At the PBE+D3(BJ) level, a sheet of CuSn3O4 (Pmm2) (2 layers) shows a cleaving energy of 0.46 J/m². At the PBE+D3(BJ) level, a 2D sheet of HfSeTe (P3m1, No. 156) (3L) shows a cleaving energy of 0.48 J/m². According to PBE+D3, a 2D sheet of Sn2ZnO3 (P21/m, No. 11) (layer count 1) has a cleaving energy of 0.31 J/m². At the LDA level, a sheet of PbBrI (R3m) (1 layer) shows a cleaving energy of 0.20 J/m². At the PBE+D3(BJ) level, a 2D sheet of ordered Hf0.5Ti0.5S2 (P2/m, No. 10) (2L) shows a cleaving energy of 0.47 J/m². At the PBE+D3(BJ) level, a sheet of TbLaTe6 (Amm2) (2 layers) (remark: not the ground state; doubtful: the cells may be in different spin or electronic states, so their differences needn't come from the stated change) shows a cleaving energy of 0.67 J/m². According to PBE+D3(BJ), a 2D sheet of copper monoiodide (P3m1, No. 156) (2L) has a cleaving energy of 0.34 J/m². According to PBE+D3(BJ), a 2D sheet of 1T-platinum(IV) selenide (2L) has a cleaving energy of 0.71 J/m². According to PBE+D3(BJ), a 2D sheet of Cd2SbPS6 (Cm, No. 8) (2L) has a cleaving energy of 0.33 J/m². At the PBE+D3(BJ) level, a 2D sheet of FeOCl-type titanium nitride bromide (2L) shows a cleaving energy of 0.29 J/m². At the rVV10 level, a 2D sheet of CdGeSe3 (R3m, No. 160) (layer count 1) shows a cleaving energy of 0.57 J/m². According to PBE+D3(BJ), a 2D sheet of TaZrS4 (P2/m, No. 10) (2L) has a cleaving energy of 0.54 J/m².